Simulation summary

r2SCAN gives rhombohedral HfFe5 (#166) a mass density of 9.44 g/cm3, a decomposition energy (negative if stable) of 41 meV per atom, an energy of cohesion of 5.04 eV per atom and a total density of states (TDOS) at EF of 0.46 per eV per atom.

In experiments on CaFe2O4 (Pnma), the density is 4.68 g/cm³. r2SCAN gives cubic CaFe2O4 (#227) a mass density of 4.23 g/cm3, a decomposition energy (negative if stable) of 114 meV per atom and an energy of cohesion of 5.30 eV per atom.

r2SCAN predicts that Sc2Pt5In4 (P-3m1) has a mass density of 12.28 g/cm3, a decomposition energy (negative if stable) of 52 meV per atom, an energy of cohesion of 5.04 eV per atom and a total density of states (TDOS) at EF of 0.39 per eV per atom.

r2SCAN predicts that tetragonal BaCaTiO4 (#82) has a mass density of 3.82 g/cm3, a decomposition energy (negative if stable) of 215 meV per atom and an energy of cohesion of 6.01 eV per atom.

r2SCAN+rVV10 predicts that cubic CsPaSe3 (#221) has a mass density of 6.01 g/cm3, a decomposition energy (negative if stable) of -43 meV per atom and an energy of cohesion of 4.79 eV per atom.

PBE predicts that rhombohedral NiMnSb2O6 (#146) has a mass density of 6.16 g/cm3, a decomposition energy (negative if stable) of 127 meV per atom and an energy of cohesion of 4.47 eV per atom.

When LaMg2Ni9 (R-3m) is measured, the density is 7.11 g/cm³. r2SCAN gives LaMg2Ni9 (R-3m) a mass density of 7.39 g/cm3, a decomposition energy (negative if stable) of 5 meV per atom, an energy of cohesion of 4.30 eV per atom and a total density of states (TDOS) at EF of 0.67 per eV per atom.

r2SCAN+rVV10 gives monoclinic SrHS(OH) (#11) a mass density of 2.86 g/cm3 and an energy of cohesion of 4.07 eV per atom.

PBE gives triclinic Re3Te2S2Cl (#2) a mass density of 7.09 g/cm3, a decomposition energy (negative if stable) of 12 meV per atom and an energy of cohesion of 4.92 eV per atom.

r2SCAN gives KVO2 (I-42d) a mass density of 3.27 g/cm3, a decomposition energy (negative if stable) of 98 meV per atom and an energy of cohesion of 5.04 eV per atom.

r2SCAN gives tetragonal Ni5Be4B (#123) a mass density of 6.65 g/cm3, a decomposition energy (negative if stable) of 50 meV per atom, an energy of cohesion of 4.83 eV per atom and a total density of states (TDOS) at EF of 0.36 per eV per atom.

r2SCAN gives CsAuAs (Cmce) a mass density of 6.69 g/cm3, a decomposition energy (negative if stable) of -43 meV per atom and an energy of cohesion of 2.92 eV per atom.